{"formula": "zinc-blende SiGe", "sg": "F-43m", "case": "+2% uniaxial strain along [111], other dimensions held", "xc": "DFT-PBEsol", "frequency of the lowest Γ-point optical mode (negative values denote imaginary frequencies) [cm⁻¹]": 396.4}
{"formula": "Mg₃ZnO₄", "sg": "#65", "case": "+2.4% biaxial strain in the (001) plane", "xc": "DFT-PBEsol", "E_strain [meV/atom]": 11.36, "avg. in-plane stress (+ = tension) [GPa]": 8.140}